{"formula": "zircon-type hafnium silicate", "case": "Si-site vacancy, charge -1, spin 1/2, about C1 symmetry, nucleus: Hf with 8 O at 1.97 to 2.40 Å, 3.2 Å from the atom with the most spin", "xc": "DD-PBE0 on HSE06 geometries", "integrated spin magnetization in the atom's Voronoi volume [electrons]": -0.001}
{"formula": "α-quartz silica", "sg": "No. 154", "case": "complex of a P substitutional on Si and an O interstitial, charge 0, spin 1/2, about C2 symmetry, nucleus: Si with 4 O at 1.61 to 1.62 Å, 3.2 Å from the atom with the most spin, mean of 2 alike", "xc": "PBEsol on HSE06 geometries", "integrated spin magnetization in the atom's Voronoi volume [electrons]": 0.001}
{"formula": "4H-SiC", "sg": "P63mc", "case": "Mg on Si's site, 4H polytype, charge +1, spin 3/2, on the quasi-cubic site of Si, about C3v symmetry, nucleus: Si with 4 C at 1.86 to 1.90 Å, 1.86 Å from the atom with the most spin, mean of 6 alike", "xc": "PBEsol on HSE06 geometries", "integrated spin magnetization in the atom's Voronoi volume [electrons]": 0.010}
{"formula": "HfZrO4", "sg": "Pc", "case": "La on Zr's site, polar orthorhombic phase, Hf and Zr in alternate (001) planes, charge 0, spin 1/2, about C1 symmetry, nucleus: Hf with 7 O at 2.01 to 2.34 Å, 2.08 Å from the atom with the most spin", "xc": "PBEsol on HSE06 geometries", "remark": "a lower, rearranged state exists", "integrated spin magnetization in the atom's Voronoi volume [electrons]": -0.007}
{"formula": "monoclinic HfO2", "sg": "P21/c", "case": "interstitial W, charge +1, spin 1/2, about C1 symmetry, nucleus: W with 6 O at 2.09 to 2.21 Å and 4 Hf at 2.59 to 2.84 Å, part of the defect and with the most spin", "xc": "PBEsol on HSE06 geometries", "integrated spin magnetization in the atom's Voronoi volume [electrons]": 0.634}
{"formula": "diamond cubic Si", "sg": "Fd-3m", "case": "interstitial Zn, charge +1, spin 1/2, about Td symmetry, nucleus: Si with 4 Si at 2.35 to 2.36 Å, 4.72 Å from the atom with the most spin, mean of 4 alike", "xc": "DD-PBE0 on HSE06 geometries", "remark": "probably depends on the cell's size", "integrated spin magnetization in the atom's Voronoi volume [electrons]": 0.002}
{"formula": "Si2N2O", "sg": "Cmc21", "case": "Fe on Si's site, charge 0, spin 2, about C1 symmetry, nucleus: Si with 1 O at 1.62 Å and 3 N at 1.71 to 1.73 Å, 2.98 Å from the atom with the most spin", "xc": "DD-PBE0 on HSE06 geometries", "integrated spin magnetization in the atom's Voronoi volume [electrons]": 0.010}
{"formula": "InGaZnO4", "sg": "P2/m", "case": "Tc on Ga's site, Ga and Zn ordered in rows, charge +2, spin 1, about Cs symmetry, nucleus: In with 6 O at 2.13 to 2.26 Å, 3.67 Å from the atom with the most spin, mean of 2 alike", "xc": "hybrid DFT (HSE06)", "integrated spin magnetization in the atom's Voronoi volume [electrons]": 0.004, "spin-up minus spin-down s occupation in the atom's PAW sphere [electrons]": 0.001, "integrated p spin density inside the atomic PAW sphere [electrons]": 0.002, "d-projected spin magnetization within the atom's PAW sphere [electrons]": 0.001}
{"formula": "zinc blende SiGe", "case": "complex of a C substitutional on Si and a Si-site vacancy, an ordered alloy, charge +1, spin 1/2, about Cs symmetry, nucleus: Ge with 3 Si at 2.40 to 2.43 Å, 4.16 Å from the atom with the most spin", "xc": "r2SCAN on HSE06 geometries", "remark": "sensitive to the k-mesh", "integrated spin magnetization in the atom's Voronoi volume [electrons]": 0.176}
{"formula": "cubic yttrium oxide", "case": "H interstitial defect, charge 0, spin 1/2, about C3 symmetry, nucleus: Y with 6 O at 2.26 to 2.33 Å and 1 H at 2.44 Å, 2.44 Å from the atom with the most spin, mean of 4 alike", "xc": "DD-PBE0 on HSE06 geometries", "remark": "this charge is never the stable one", "integrated spin magnetization in the atom's Voronoi volume [electrons]": -0.002}
{"formula": "hexagonal La2O3", "sg": "P-3m1", "case": "N on O's site, charge 0, spin 1/2, on the O site with 6 La at a mean 2.73 Å, about D3d symmetry, nucleus: La with 6 O at 2.35 to 2.73 Å and 1 N at 2.76 Å, 2.76 Å from the atom with the most spin, mean of 6 alike", "xc": "hybrid DFT (HSE06)", "integrated spin magnetization in the atom's Voronoi volume [electrons]": 0.006, "integrated p spin density inside the atomic PAW sphere [electrons]": 0.003, "f-projected spin magnetization within the atom's PAW sphere [electrons]": 0.002}